We ran r2SCAN+rVV10 on interstitial Li in orthorhombic Sb2Se3 (space group Pnma) and found that its Q_Bader(Li), q = +1 is 0.88 e.
When interstitial lithium (Liᵢ) in ordered In₀.₅Al₀.₅P (space group #115) is calculated with r²SCAN, the Q_Bader(Li), q = +1 is 0.86 e.
We ran r2SCAN+rVV10 on lithium at the molybdenum position (Li(Mo)) in 3R-molybdenum(IV) sulfide and found that its Q_Bader(Li), q = 0 is 0.88 e and its Q_Bader(Li), q = -3 is 0.88 e.